{"formula": "CHCHO(ads) → C2H2(ads) + O(ads) on the Ru(10-11) surface", "xc": "rev-vdW-DF2", "remark": "not checked against measurements", "reaction energy (each species adsorbed separately) [eV]": -1.03}